Simulation summary

anti-aligned PtS2 bilayer in the AbC AcB registry, at +4% biaxial strain, sites lettered from the bottom, anions in capitals; HSE06 on r2SCAN+rVV10 geometries (remark: not checked against measurements); valence band edge Ev relative to the upper vacuum level (at fractional position 0.25 along the line from Γ to K) -6.356 eV; layer 1 character of the valence-band maximum (bottom layer = 1) 53 %; layer 2 character of the valence-band maximum (bottom layer = 1) 47 %; E_CBM − E_vac(top) at 0.52 of the way from Γ to M -4.733 eV; layer 1 contribution to the CBM (layers counted from the bottom) 42 %; layer 2 contribution to the CBM (layers counted from the bottom) 58 %